Computed values

We ran optB88-vdW on Zn substituting for Al in YAlGe (I4/mmm) (1 in 10) (remark: doubtful: it includes the strain energy of another functional's geometry) and found that its substitution energy is -0.02 eV.

We ran PET-OMAD-S (machine-learned potential) on tetragonal HfTiAs (I4/mmm) and found that its atomic volume is 16.9 Å³/atom.

We ran r²SCAN on tetragonal AgCuIn2S4 (I-42m) and found that its m_h* (harmonic average over directions) is 0.228 m0.

When the monoclinic YScIn2N4(010) surface (P21/m) (8.3 Å thin film) is calculated with HISS, the theoretical minimum direct energy gap is 1.334 eV.

When La2PdIn2 (C2/m) is calculated with r²SCAN+SOC, the atomic volume is 29.0 Å³/atom.

We ran r²SCAN+D3(BJ) on a nanosheet of trigonal AsP (P3m1) (2 layers thick) (remark: doubtful) and found that its electron affinity is 4.73 eV.

We ran PBEsol+DMFT on a neutral H interstitial in Mn2Rh6B (Fm-3m) (36-atom cell) and found that its largest long-lived d-shell local moment in the paramagnetic state is 3.929 Bohr magnetons and its largest instantaneous d-electron local moment is 4.045 Bohr magnetons.

We ran PBE0 on Ir_Lu in M-type LuTaO4 (C2/c) (1 out of 4) and found that its theoretical largest eigenvalue gap in the neighborhood of the Fermi level is 4.140 eV and its theoretical HOMO-LUMO gap is 4.140 eV.

We ran mBEEF on a sheet of TiSnPt2Se8 and found that its electron affinity is 5.01 eV.

We ran DFT-LDA on the tetragonal YInBi2(110) surface (P4/mmm) (8.8 Å thin film) (remark: doubtful) and found that its density of states N(E) averaged over approximately E_F ± 0.2 eV is 0.527 states/eV per atom.

When neutral V_Sr (site 1 of 2) in orthorhombic Sr4RuGaO8 (Cmmm) (cell size N_atoms = 28) is calculated with r²SCAN+D3(BJ)-ATM (remark: not the ground state), the net magnetic moment of the simulation cell (spin only) is 4 Bohr magnetons and the max. atomic spin moment m_s is 1.240 Bohr magnetons.

When a thin film exposing the (100) face of La2Pd2Sn (~12 Å thick, indexed on the ordered crystal's axes, outermost La replaced by Sm) is calculated with GGA-PBEsol, the magnetic moment is 0.79 μB/atom.